Calculations on LiTl2TiCl6 (space group R-3) with MACE-MPA-0 (machine-learned potential) yield a formation energy of -1.53 eV per atom.

Calculations on Sc2SbAsS6 (space group Pm) with DFT (LDA) (remark: doubtful: it includes the strain energy of another functional's geometry) yield a formation energy of -1.15 eV per atom.

With BLYP, we obtain for Sc2CoP (space group Amm2) a density of electronic states g(E) within roughly 0.4 eV on either side of the Fermi level of 0.700 states/eV per atom.

Calculations on InMn2Rh3 (space group P4/mmm) with DFT-PBEsol yield a density of electronic states g(E) within roughly 0.4 eV on either side of the Fermi level of 0.658 states/eV per atom, a spin polarisation near the Fermi level of 66.68 % and a largest on-site spin moment of 3.405 Bohr magnetons.

Calculations on a RuSnSe(0 0 1) slab (space group P21/c) (8.8 Å thick film) with DFT-PBEsol yield a density of electronic states g(E) within roughly 0.2 eV on either side of the Fermi level of 0.613 states/eV per atom.

Calculations on a Ga dopant on a Mo site in MoVSe2Te2 (space group P3m1) (1 in every 4 substituted) with r2SCAN+rVV10 (remark: doubtful) yield a substitutional energy of 2.59 eV.

Calculations on a Sn dopant on a Si site (next to 6 Pt and 3 Ti) in Ti3Pt4Si4 (space group C2/m) (1 in every 12 substituted) with DFT-HSE06 yield a substitutional energy of 1.79 eV.

With DFT-HSE06, we obtain for an Y2HfGa2(1 0 0) slab (space group P4/mbm) (18.2 Å thick film) a calculated E_gap of 0.00 eV.

With DFT-PBEsol, we obtain for HgMg2ZnTe4 (space group Pmm2) a ρ_calc of 5.329 g/cm³, a mean nearest-neighbour distance of 2.711 Å, a unit cell dimension a of 4.490 Å, a b of 8.994 Å, a c-axis length of 6.366 Å and an average distance from Zn to its 4 nearest neighbors of 2.650 Å.

Calculations on a neutral vacancy on the Cr sublattice in CrAl (space group Imma) (cell size N_atoms = 36) with DFT-r2SCAN (remark: doubtful) yield a density of electronic states g(E) within roughly 0.4 eV on either side of the Fermi level of 0.544 states/eV per atom, a spin polarisation near the Fermi level of -2.83 %, a total magnetization of the cell of 2.84 Bohr magnetons and a largest on-site spin moment of 2.445 Bohr magnetons.

With rev-vdW-DF2, we obtain for the (110) surface of LaPt3Al2 (space group Cmcm) (12.7 Å film) a calculated E_gap of 0.00 eV.

Calculations on a CsClF6(11-20) slab (space group R-3) (7.9 Å thick film) with HSEsol yield an E_vac − E_CBM of 4.28 eV.

With DFT-PBEsol, we obtain for a ScInZnSe3(1 1 0) slab (space group Cmcm) (3.7 Å thick film) an E_vac − E_CBM of 3.76 eV.

With DFT-r2SCAN, we obtain for RhNiAuIn (space group F-43m) a unit cell dimension a of 6.259 Å.

With WC, we obtain for a Hf3Mn2Fe(1 0 1) slab (space group P4/mmm) (11.8 Å thick film) a net spin moment of 0.40 μ_B/atom.

Calculations on AlIn4P2Sb3 (space group Cm) with PET-OMat-S (machine-learned potential) yield a longitudinal acoustic velocity (polycrystalline average) of 3.990 km/s, an isotropic aggregate VS of 2.217 km/s and a θD^el of 234.7 K.

Calculations on Li2Al2SeTe3 (space group C2) with MACE-MPA-0+D3(BJ) (machine-learned potential) yield a mean atomic volume of 27.1 Å³ per atom.

With PET-OMat-S+D3(BJ) (machine-learned potential), we obtain for neutral interstitial H in SrCu2GeS4 (space group P3221) (24-atom cell, μi = μi(pure element)) a formation energy E_f of 0.70 eV.

With HSEsol, we obtain for a sheet of LiAlP2S6 (space group C2/c) (1 layer) an ionization potential (IP) of 7.19 eV.

Calculations on a Bi dopant on a Ca site in kutnohorite CaMnC2O6 (1 in every 4 substituted) with DFT-HSE06 yield a calculated largest gap near EF of 2.828 eV, a calculated gap between the highest occupied and lowest unoccupied levels of 0.737 eV, a total magnetization of the cell of 19 Bohr magnetons and a largest on-site spin moment of 4.614 Bohr magnetons.

Calculations on a (101) surface slab of Pt4Au (around 10 Å thick, {531} surface in the parent cubic setting, substitutional Ni on the outermost Pt sites) with DFT-HSE06 yield a net spin moment of 0.41 μ_B/atom.

With DFT-r2SCAN, we obtain for a BaRh2Sb(10-10) slab (space group R-3m) (6.5 Å thick film) (remark: doubtful) a density of electronic states g(E) within roughly 0.2 eV on either side of the Fermi level of 0.875 states/eV per atom.

With DFT-PBEsol, we obtain for Ag substituting for Si in Ni2SiO4 (space group Fd-3m) (1 in 4) a substitutional energy of 7.10 eV.

Calculations on a Ru dopant on a Ti site in C54 TiSi2 (1 in every 12 substituted) with DFT-PBEsol yield a density of electronic states g(E) within roughly 0.4 eV on either side of the Fermi level of 0.332 states/eV per atom.